formula; system; method; remark; log10 of the effective first-order rate constant in s⁻¹ for 100 Pa of coreactant at 200 °C; log10 of the effective first-order rate constant in s⁻¹ for 100 Pa of coreactant at 300 °C; log10 of the effective first-order rate constant in s⁻¹ for 100 Pa of coreactant at 400 °C
the gas-phase reaction Sc(OEt)3 + NH3 → Sc(NH2)(OEt)2 + EtOH; -; transition-state theory on ωB97M(2)//PBE0-D3(BJ); "not checked against measurements; the saddle lies below the separated products; the reactants first form a complex; the barrier from the reactants' complex may be much higher"; -1.6; 0.0; 1.0
the gas-phase reaction Ti(OiPr)4 + H2S → Ti(OiPr)3(SH) + iPrOH; -; transition-state theory on r2SCAN-D4//PBE0-D3(BJ); "not checked against measurements; the saddle lies below the separated products; the barrier from the reactants' complex may be much higher"; -0.4; 0.0; 0.3
gas-phase reaction Ir(iPr-amd)(cod) + NH3 → Ir(NH2)(cod) + HiPr-amd; cod: 1,5-cyclooctadiene, iPr-amd: N,N'-diisopropylacetamidinato; transition-state theory on ωB97M-V//PBE0-D3(BJ); "not checked against measurements; the saddle lies below the separated products; a species has a lower, rearranged form; the barrier from the reactants' complex may be much higher"; -7.2; -4.1; -2.0
gas-phase reaction MoCpEt(CO)3 + NH3 → MoCp(NH2)(CO)3 + C2H6; -; transition-state theory on ωB97M(2)//PBE0-D3(BJ); "not checked against measurements; the barrier from the reactants' complex may be much higher"; -23.2; -18.6; -15.4